Simulation summary

As measured, Al2O3 (phase not stated) has a Young's modulus of 380 GPa (fibre). As measured, Al2O3 (trigonal, R-3c) has a shear modulus of 163 GPa (polycrystal, 293 K).
Task: estimate the DFT-r2SCAN result for theta-Al2O3 (space group C2/m).
Answer: rigidity modulus 113 GPa and elastic modulus 287 GPa

Task: estimate the DFT-r2SCAN result for monoclinic intermetallic Mg3Ru2In5 (space group P21).
Answer: average volume per atom 19.6 Å³ per atom